Simulation summary

Crystal	Space group	Method	Remark	Result
rhombohedral MnGe3S2Te2	R-3m	r2SCAN	-	lattice constant a 4.003 Å; lattice constant c 38.89 Å; calculated density 5.466 g/cc; average nearest-neighbor distance 2.795 Å
monoclinic SiF4	C2/c	HSE06+D3	doubtful: two programs disagree under rev-vdW-DF2	lattice constant a 9.002 Å; cell parameter along the b axis 4.433 Å; lattice constant c 8.509 Å
trigonal CrMoN2	P-3m1	r2SCAN	-	lattice constant a 2.791 Å; lattice constant c 5.381 Å; calculated density 8.048 g/cc; average nearest-neighbor distance 2.069 Å
tetragonal NbMo2CrN2	P4mm	PBEsol	-	lattice constant a 3.033 Å; lattice constant c 7.560 Å; calculated density 8.708 g/cc; average nearest-neighbor distance 2.074 Å; shortest N–neighbor distance in the first coordination shell 1.989 Å; longest center-to-vertex distance in the N coordination polyhedron 2.156 Å